Calculated properties

r²SCAN gives interstitial H in ScIrB4 (Cmmm) an interstitial hydrogen binding energy of -1.72 eV, a relaxation volume Ω_rel of an interstitial hydrogen atom of 3.9 Å3 and a change in total magnetization of the cell upon insertion of one H atom of 0.00 μB.
r²SCAN predicts that interstitial H in Co2BeSi (Fm-3m) has an interstitial hydrogen binding energy of -1.41 eV, a relaxation volume Ω_rel of an interstitial hydrogen atom of 4.0 Å3 and a change in total magnetization of the cell upon insertion of one H atom of 0.11 μB.
r²SCAN predicts that an interstitial H atom in LaYNi3 (Cmc2_1) has an interstitial hydrogen binding energy of 0.47 eV, a relaxation volume Ω_rel of an interstitial hydrogen atom of 1.8 Å3 and a change in total magnetization of the cell upon insertion of one H atom of 0.00 μB.
r²SCAN gives an interstitial H atom in Ni2AlSi3 (Pn-3m) an interstitial hydrogen binding energy of -1.28 eV, a relaxation volume Ω_rel of an interstitial hydrogen atom of 3.6 Å3 and a change in total magnetization of the cell upon insertion of one H atom of 0.00 μB.